Simulation summary

Within LDA on r2SCAN+rVV10 geometries, a free-standing (011) film of 8 cation layers cut from monoclinic (P21/c) HfO2 (with 1 × (O replaced by 2 F) on each face per 37 Å² cell) (remark: not checked against measurements) is found to have a surface energy (mean of both faces, relative to the crystal and free HF and H2O at 0 K) of 0.4 J/m2, an energy relative to the bulk monoclinic (P21/c) phase and free HF and H2O at 0 K of 114.8 meV per cation, an energy change from the bare film (per O replaced by 2 F, taking up HF and giving off H2O, negative if favorable) of -3.345 eV and a magnitude of the difference between its faces' vacuum levels of 0.00 eV.
Within r2SCAN+rVV10, an m-Hf₀.₅Zr₀.₅O₂ (011) slab in vacuum (P21/c, 12 cation layers) (layered order with Hf and Zr each on every other plane, no surface passivation) (remark: not checked against measurements) is found to have a surface energy (mean of both faces) of 1.9 J/m2, an energy relative to the bulk monoclinic (P21/c) phase of 369.4 meV per cation and a magnitude of the difference between its faces' vacuum levels of 0.02 eV.
an m-ZrO₂ (111) slab in vacuum (P21/c, 5 cation layers) (added O coverage of 4 per 49 Å² on each face, bound as peroxide) was studied in r2SCAN+rVV10 (remark: not checked against measurements), where its surface energy (mean of both faces, relative to the crystal and free O2 at 0 K) equals 2.1 J/m2, its energy relative to the bulk monoclinic (P21/c) phase and free O2 at 0 K equals 645.8 meV per cation, its energy change from the bare film (per O added as a peroxide, taking up O2, negative if favorable) equals 0.409 eV, its magnitude of the difference between its faces' vacuum levels equals 0.00 eV and its change in ionisation energy from the bare film (from the bulk band edge, mean of both faces) equals 1.20 eV.